Simulation summary

Crystal  Symmetry  System  Theory  Remark  Result
MnFeCo6  P4/mmm, #123  -  MACE-MPA-0 (machine-learned potential)  without LO-TO splitting  maximum zone-center phonon frequency (no LO-TO splitting) 217 1/cm
ordered Cd0.5Hg0.5Br2  P-4m2, #115  +2% biaxial strain in the (001) plane  r2SCAN  -  computed bandgap energy 2.1 eV